First-principles data

Al2SeS, neutral Al-on-Se antisite in a sheet, 36-atom cell by rSCAN → calculated widest gap near the Fermi level 0.991 eV, calculated gap between filled and empty levels 0.000 eV
monoclinic InGaAlN₃ (Cm), neutral In vacancy (VIn) (site 1 of 2), 24-atom supercell by HSE06@PBE → calculated widest gap near the Fermi level 1.289 eV, calculated gap between filled and empty levels 1.289 eV, net spin moment of the cell 3 μB, largest spin moment on one atom 0.274 μB
rhombohedral Sb₂S₃ (R3̄m), As on the S site (AsS) (3-fold site), substituted fraction x = 1/21 by PET-MAD-S 1.6 (machine-learned potential) (remark: doubtful: it includes the strain energy of another functional's geometry) → substitution energy 0.71 eV
(110) cubic CsKO surface (F4̄3m), t_film = 7.0 Å by HSE06@PBE → calculated smallest direct gap 2.395 eV
monoclinic Mo₂SSe₂Te (P2₁/m), neutral Te vacancy (VTe), 24-atom supercell, referenced to the pure elements by PBE+D3(BJ) → defect formation energy 2.54 eV
WO3 (P-421m), neutral W vacancy, 32-atom cell, W-rich by revPBE (remark: doubtful: it includes the strain energy of another functional's geometry) → defect formation energy 12.01 eV
Ag (Fm-3m) by MACE-MPA-0 (machine-learned potential) → bulk modulus 82 GPa; vs measured: bulk modulus 100.7 GPa (298 K, isothermal)
Cd3CoSe3S (Amm2) by PBE → largest spin moment on one atom 2.342 μB, energy of mixing from Cd3CoS4 and Cd3CoSe4 in the Amm2 structure 17.94 meV/atom
(110) cubic TaNb₃ surface (Fm3̄m), t_film = 4.6 Å by WC (remark: doubtful: it includes the strain energy of another functional's geometry) → surface energy 2.38 J/m2
(112̄0) hexagonal HfTi₂ surface (P6̄m2), t_film = 7.0 Å by PW91 (remark: doubtful: it includes the strain energy of another functional's geometry) → surface energy 2.10 J/m2
orthorhombic CuBiSCl₂ (Cmcm), neutral native S interstitial (Sᵢ), 30-atom supercell, referenced to the pure elements by MACE-MPA-0 (machine-learned potential) (remark: doubtful: it includes the strain energy of another functional's geometry) → defect formation energy 1.66 eV
cubic Zn₂La (Fd3̄m), neutral Zn vacancy (VZn), 24-atom cell, Zn-rich growth conditions by PET-OMat-S (machine-learned potential) → defect formation energy 1.27 eV
orthorhombic SnGeSSe (Pmc2₁), 2D sheet, 1 monolayer by rev-vdW-DF2 → cleavage energy 0.53 J/m2
(110) zincblende AlN surface, t_film = 9.3 Å by PBE+D3 (remark: doubtful: it includes the strain energy of another functional's geometry) → surface energy 2.58 J/m2
cubic Fe₉Co₇ (Pm3̄m), Mn on the Fe site (MnFe) (next to 8 Fe), substituted fraction x = 1/18 by PBEsol → density of states within about 0.4 eV of the Fermi level 0.761 states/eV per atom, spin polarisation near the Fermi level -34.46 %, net spin moment of the cell 71.83 μB, largest spin moment on one atom 2.696 μB
(100) trirutile MgSb₂O₆ surface, t_film = 4.7 Å by r²SCAN+D4 (remark: doubtful: it includes the strain energy of another functional's geometry) → surface energy 1.68 J/m2
(101̄0) trigonal Mg₅ZnO₆ surface (P31m), t_film = 9.9 Å by PBE → electron affinity 2.82 eV
(110) B2 CoAl surface (Pm3̄m), t_film = 8.0 Å by PBE → work function 4.86 eV
(101̄0) hexagonal Re₃Co surface (P6₃/mmc), t_film = 4.6 Å by r²SCAN+rVV10 → surface energy 3.82 J/m2
monoclinic CuGaBr₄ (C2/m) by PBE+D3(BJ) → energy of formation -0.73 eV/atom
(001) rutile TiO₂ surface (P4₂/mnm), t_film = 5.9 Å by PW91 (remark: doubtful: it includes the strain energy of another functional's geometry) → surface energy 0.90 J/m2; vs measured: TiO2 (rutile, P42/mnm): mean surface energy 2.2 J/m² (calorimetry)
(100) orthorhombic HgMg₂SeTe₂ surface (Imm2), t_film = 6.7 Å by PBEsol+D3 (remark: doubtful: it includes the strain energy of another functional's geometry) → surface energy 0.51 J/m2
In6Te2SeS3 (Cm) by PET-MAD-S 1.6+D3(BJ) (machine-learned potential) → shear modulus (Hill average) 14.76 GPa, Young's modulus (Hill average) 37.78 GPa, highest zone-centre vibration of the computed cell 275.4 cm⁻¹, energy of mixing from In2SeS and In2TeS in the R3m structure -0.836 meV/atom, Poisson's ratio (Hill average) 0.280
Pt2Ga3 (P-3m1) by PBEsol → density of states within about 0.4 eV of the Fermi level 0.229 states/eV per atom